First-principles data

r²SCAN+rVV10//rev-vdW-DF2 run on the reaction Ru(CH2CHCHCH2)(CO)3(g) + 4/3 HCHO(g) → Ru(s) + 2 C2H2(g) + 13/3 CO(g) + 7/3 H2(g) (remark: this method missed its lab check, putting depositions too far uphill) finished: reaction energy without zero-point or thermal corrections = 8.11 eV, reaction free energy at 200 °C with each gas at 1 bar = 3.06 eV, reaction free energy at 300 °C with each gas at 1 bar = 2.17 eV, reaction free energy at 400 °C with each gas at 1 bar = 1.27 eV
RPBE//rev-vdW-DF2 run on the reaction MoOF4(g) + 3 CO(g) → Mo(s) + 2 CF2O(g) + CO2(g) (remark: this method missed its lab check, putting depositions too far uphill) finished: reaction energy without zero-point or thermal corrections = 1.11 eV, reaction free energy at 200 °C with each gas at 1 bar = 2.19 eV, reaction free energy at 300 °C with each gas at 1 bar = 2.38 eV, reaction free energy at 400 °C with each gas at 1 bar = 2.57 eV